Computed values

1. V_O–N complex near the a-Al2O3/bixbyite In2O3(001) interface, d_int = 5.2 Å (in a-Al2O3, from interface #1): HSE06 (remark: one site in one model; a nearby site is lower; a lower state of another sort isn't counted; a lower structure may be missing; the passivant doesn't stay bonded at the defect; includes a wider rearrangement of the stack; its depth differs with its charge; not checked against measurements) BE w.r.t. free N atom (EF at bixbyite In2O3 VB edge, positive = bound) 10.10 eV
2. near-interface V_O–N defect in the m-HfO2(001)/a-SiO2 stack, distance to interface 1 = 1.5 Å, in m-HfO2: r2SCAN (remark: one site in one model; not checked against measurements) energy required to remove the N atom to a free neutral atom at fixed defect charge 0 6.66 eV, energy required to remove the N atom to a free neutral atom at fixed defect charge -1 9.83 eV, binding energy (positive if bound) relative to a free N atom (Fermi level at the CBM of monoclinic HfO2) 9.80 eV